Computed values

compound, symmetry, system, theory, remark, result, expt.
O9 Pb3 Ti2 Zr1, "Cm, monoclinic", "Cl-on-O substitution (site 3 of 6), 1 of 18 replaced", hybrid DFT (HSE06), -, theoretical widest gap near the Fermi level 2.951 eV; theoretical gap between filled and empty levels 0.000 eV; net spin moment of the cell 1 μB; largest spin moment on one atom 0.272 μB, -
InAl5N6, P31m, -, rSCAN, -, theoretical widest gap near the Fermi level 3.647 eV; theoretical gap between filled and empty levels 3.647 eV, -
Al1 Ga1 In1 P3, "P3m1, trigonal", -, HSE06@PBE, -, theoretical widest gap near the Fermi level 1.951 eV; theoretical gap between filled and empty levels 1.951 eV, -
Mo3S4SeTe, Cm, -, PBE+D3(BJ), -, theoretical widest gap near the Fermi level 0.733 eV; theoretical gap between filled and empty levels 0.733 eV, -
Mo1 Na2 O6 Ti1, "R3, rhombohedral", "Bi-on-Ti substitution, 1 of 4 replaced", DFT (r2SCAN), -, theoretical widest gap near the Fermi level 0.826 eV; theoretical gap between filled and empty levels 0.000 eV, -
Li2SnWO6, R3, -, HSE06@PBE, -, theoretical widest gap near the Fermi level 4.517 eV; theoretical gap between filled and empty levels 4.517 eV, -
Ge1 Si5, "P3m1, trigonal", "neutral H in an interstitial position, supercell of 24 atoms", r2SCAN+rVV10, "doubtful: the moment doesn't fit the electron count, so bands are partly filled on this k-mesh", theoretical widest gap near the Fermi level 0.238 eV; theoretical gap between filled and empty levels 0.000 eV, -
Al3AsSb2, Imm2, "neutral Sb-on-As antisite, 30-atom cell", HSE06@PBE, -, theoretical widest gap near the Fermi level 1.594 eV; theoretical gap between filled and empty levels 1.594 eV, -
Y6InAlN8, C2/m, "C substituting for N (site 3 of 4), 6.25% C", HSE06@PBE, doubtful, theoretical widest gap near the Fermi level 0.728 eV, -
baddeleyite-type hafnium oxide, -, "neutral O vacancy defect (4-fold site), supercell of 24 atoms", DFT (PBE), -, theoretical widest gap near the Fermi level 2.146 eV; theoretical gap between filled and empty levels 1.460 eV, "undoped HfO2 (monoclinic, P21/c): band gap = 6.0 eV (approximate)"
Ge1 Hf2 O8 Si1, "C2, monoclinic", "Ta-on-Hf substitution (site 2 of 2), 1 of 4 replaced", HSE06@PBE, -, theoretical widest gap near the Fermi level 4.051 eV; theoretical gap between filled and empty levels 1.850 eV; net spin moment of the cell 1 μB; largest spin moment on one atom 0.706 μB, -
antifluorite potassium sulfide, -, "P-on-S substitution, 1 of 8 replaced", DFT (r2SCAN), -, theoretical widest gap near the Fermi level 1.706 eV; theoretical gap between filled and empty levels 0.000 eV, -